{"compound": "MgCd2SSe2(100)", "space_group": "Cmc21, #36", "system": "d_slab = 12.6 Å", "method": "DFT (r2SCAN)", "IP [eV]": 6.49}
{"compound": "Ba2InO3F", "space_group": "P4/nmm", "system": "(100) surface, 8.3 Å film", "method": "sX-LDA", "IP [eV]": 5.06}
{"compound": "BeZnS2 (beryllium zinc sulfide)", "space_group": "Pna21, #33", "system": "(100) face, d_slab = 6.2 Å", "method": "hybrid DFT (HSE06)", "IP [eV]": 6.94}
{"compound": "BiPO4", "space_group": "Cmcm", "system": "(100) surface, 10.5 Å film", "method": "r2SCAN+D3(BJ)-ATM", "IP [eV]": 7.62}
{"compound": "In5P4As(100)", "space_group": "I-4, #82", "system": "d_slab = 9.3 Å", "method": "AM05", "IP [eV]": 4.24}
{"compound": "HgGeSe", "space_group": "Pmn21", "system": "(110) surface, 6.6 Å film", "method": "DFT (r2SCAN)", "IP [eV]": 4.65}
{"compound": "BaSn2O3", "space_group": "Imma", "system": "(001) surface, 15.4 Å film", "method": "HSE12", "IP [eV]": 4.78}
{"compound": "CdSn3Se4", "space_group": "P4/mmm", "system": "(110) surface, 11.8 Å film", "method": "hybrid DFT (HSE06)", "IP [eV]": 4.43}
{"compound": "HgSnSe (mercury tin selenide)", "space_group": "P3m1, #156", "system": "(11-20) face, d_slab = 10.3 Å", "method": "DFT (PBEsol)", "IP [eV]": 4.43}
{"compound": "Ga5NP4(100)", "space_group": "Imm2, #44", "system": "d_slab = 5.6 Å", "method": "DFT (r2SCAN)", "IP [eV]": 5.53}
{"compound": "CaBiS2Br(100)", "space_group": "C2/m, #12", "system": "d_slab = 13.2 Å", "method": "DFT-LDA", "IP [eV]": 5.79}
{"compound": "BaSrW2O8 (barium strontium tungsten oxide)", "space_group": "I-4m2, #119", "system": "(100) face, d_slab = 3.9 Å", "method": "DFT (r2SCAN)", "IP [eV]": 7.38}
{"compound": "KIrF6", "space_group": "R-3m", "system": "(11-20) surface, 7.6 Å film", "method": "HISS", "IP [eV]": 9.65}
{"compound": "Sr2CuFeO3S(100)", "space_group": "P4/nmm, #129", "system": "d_slab = 9.6 Å", "method": "hybrid DFT (HSE06)", "IP [eV]": 3.66}
{"compound": "BaVS3 (barium vanadium sulfide)", "system": "(110)-cut slab, ≈11 Å thick, S → O substitution at the outermost S sites", "method": "hybrid DFT (HSE06)", "remark": "doubtful", "IP [eV]": 4.23}
{"compound": "Sn2Ge3S2Se3(010)", "space_group": "Cm, #8", "system": "d_slab = 7.9 Å", "method": "WC", "IP [eV]": 4.62}
{"compound": "Bi2Sb4SeTe8", "system": "sheet", "method": "hybrid DFT (HSE06)", "remark": "doubtful", "IP [eV]": 5.39}
{"compound": "Y3As2Bi(10-10)", "space_group": "P-3m1, #164", "system": "d_slab = 3.6 Å", "method": "r2SCAN+SOC", "IP [eV]": 3.85}
{"compound": "Ba3Y2O6 (barium yttrium oxide)", "space_group": "I4/mmm, #139", "system": "(101) face, d_slab = 4.3 Å", "method": "DFT (r2SCAN)", "IP [eV]": 4.07}
{"compound": "Cs2MgBr4 (cesium magnesium bromide)", "space_group": "I4/mmm, #139", "system": "(100) face, d_slab = 13.4 Å", "method": "DFT (r2SCAN)", "IP [eV]": 5.69}
{"compound": "AuCoF6", "space_group": "P-1", "system": "sheet, 1 layer", "method": "DFT (PBEsol)", "IP [eV]": 8.01}
{"compound": "Zr2N2Te", "space_group": "P63/mmc", "system": "(11-20) surface, 5.5 Å film", "method": "DFT-LDA", "IP [eV]": 5.56}
{"compound": "Ge5S2Se2Te(010)", "space_group": "Cm, #8", "system": "d_slab = 5.9 Å", "method": "hybrid DFT (HSE06)", "IP [eV]": 4.93}
{"compound": "MgSn3O4", "system": "sheet", "method": "DFT (PBEsol)", "remark": "doubtful", "IP [eV]": 3.39}